r2SCAN meta-GGA run on Fe5Rh6Zn [Immm] finished: n(Fe 3d) per atom summed over filled states = 6.4, barycentre of the filled part of the Fe 3d band referenced to the Fermi energy = -4.10 eV, n(Rh 4d) per atom summed over filled states = 8.4, barycentre of the filled part of the Rh 4d band referenced to the Fermi energy = -3.18 eV, n(Zn 3d) per atom summed over filled states = 10, barycentre of the filled part of the Zn 3d band referenced to the Fermi energy = -7.34 eV
r2SCAN meta-GGA run on AuHf₃N₂ [P6₃/mmc, #194] finished: unscreened free-carrier plasma energy ħω_p = 4.11 eV, minimum unscreened plasma energy over polarizations = 3.72 eV, lowest plasmon excitation energy = 15.01 eV, plasmonic quality factor −ε_1/ε_2 at 633 nm = 0.49, fraction of incident sunlight absorbed by an opaque specimen = 38 %, light transmittance τ_v of a 10 nm layer = 30 %
r2SCAN meta-GGA run on Sc₃Zr [P6̄m2, #187] finished: Fermi-level density of states = 0.90 per eV per atom
r2SCAN+U run on Ca₅Mn₈O₂₃Sr₃ [Pm, #6] finished: 4d-projected local density of states at the Fermi level per eV per strontium atom = 0.003, 3d-projected local density of states at the Fermi level per eV per calcium atom = 0.002, 3d-projected local density of states at the Fermi level per eV per manganese atom = 0.16, 2p-projected local density of states at the Fermi level per eV per oxygen atom = 0.033
r2SCAN meta-GGA run on Ag2CuAl [P4mm] finished: small-sphere absorption in water over the 400–700 nm range = 18 μm²/μm³, small-sphere absorption in water over the 700–1350 nm range = 3.0 μm²/μm³
r2SCAN+rVV10 shifted to the HSE06 gap run on Br₈Li₂SnTh [P1̄, #2] finished: refractive index in the long-wavelength limit = 1.97, high-frequency dielectric constant = 3.87, refractive index at a wavelength of 589 nm = 2.04, birefringence in the long-wavelength limit = 0.106, birefringence value (Δn) at λ = 589 nm = 0.132, Abbe number V_d = 17
r2SCAN+U+rVV10 run on MnSn2Cl6 [P42/mnm] finished: average QTAIM charge of Mn = 1.47 e, average QTAIM charge of Sn = 1.37 e, average QTAIM charge of Cl = -0.70 e
r2SCAN meta-GGA run on Al₈La₃Pt₃ [C2/m, #12] finished: ρ × λ (worst axis) = 43.7 ×10⁻¹⁶ Ω m²
r2SCAN meta-GGA run on Au₃Ca₂Sb [Pmm2, #25] finished: CIE L* = 70, CIE a* = 7, CIELAB yellow-blue coordinate b* = -2, CIELAB chroma = 8
r2SCAN meta-GGA run on AgPdPt₂Sc₄ [R3̄m, #166] finished: formation enthalpy = -0.98 eV atom⁻¹
r2SCAN meta-GGA run on VFeCoIr [Pmmm] (remark: metallic, and in good metals electrons carry most of the heat) finished: B/G ratio = 1.89, compressional wave velocity = 5.45 km/s, transverse speed of sound = 3.03 km/s, average acoustic velocity = 3.38 km/s, θ_Debye = 434 K, κ_ph,min = 1.2 W/mK
r2SCAN with spin–orbit coupling run on InS₂Y [R3m, #160] finished: spin-splitting energy ΔE (VB) = 0.00 meV, CB spin splitting = 0.00 meV, conduction band spin splitting parameter α_c = 0.07 eV Å
r2SCAN meta-GGA run on Ti4GaC2 [Cmcm] finished: principal EFG component V_zz at the Ga site = 4.22 ×10²¹ V/m², EFG asymmetry (Ga) = 0.22, magnitude of C_Q(Ga) = 17.4 MHz, max. NQR freq. (Ga) = 8.79 MHz, principal EFG component V_zz at the C site = 0.35 ×10²¹ V/m², EFG asymmetry (C) = 0.56
r2SCAN meta-GGA run on AgAuC₄N₄ [P2/c, #13] finished: modulus of rigidity (G) = 5.1 GPa, Young's modulus of elasticity = 14.1 GPa, Poisson ratio = 0.39, crystal density = 3.46 g/cm³, K = 12.3 GPa, elastic anisotropy index Aᵁ = 16
r2SCAN meta-GGA run on InAsF6 [R-3] finished: average QTAIM charge of In = 1.01 e, average QTAIM charge of As = 3.25 e, average QTAIM charge of F = -0.71 e
r2SCAN+rVV10 run on AgCl₆CrSn [P312, #149], 119Sn Mössbauer spectrum finished: Sn isomer shift relative to CaSnO₃ or SnO₂ = 4.27 mm/s, nuclear quadrupole splitting of Sn = 0.05 mm/s, principal EFG component V_zz at the Sn site = -0.61 ×10²¹ V/m², EFG asymmetry (Sn) = 0.00